PET-OMat-S (machine-learned potential) predicts that cubic intermetallic La2IrRh in Fm-3m has a ΔH_f of -0.62 eV per atom.
r²SCAN+D3(BJ)-ATM gives rhombohedral Cd5S3Te2 in R3m (remark: doubtful: it includes the strain energy of another functional's geometry) a ΔH_f of -0.68 eV per atom.
DFT (PBEsol) predicts that MgPt2Zn in P4/mmm has a ΔH_f of -0.72 eV per atom.
r²SCAN+D3(BJ)-ATM predicts that monoclinic barium silver bismuth sulfide Ba2Ag5BiS6 in C2/m (remark: doubtful: it includes the strain energy of another functional's geometry) has a ΔH_f of -0.93 eV per atom.
HSE06 hybrid DFT predicts that IrSbTe in P213 has a ΔH_f of -0.61 eV per atom.
r2SCAN meta-GGA gives orthorhombic cadmium mercury sulfide CdHgS2 in Pmc21 a ΔH_f of -0.52 eV per atom.
MACE-MPA-0 (machine-learned potential) gives Sr2ScO3Cl in P4/nmm a ΔH_f of -3.16 eV per atom.
vdW-DF3-opt2 gives tetragonal intermetallic MgSc2Hf in P4/mmm a ΔH_f of -0.03 eV per atom.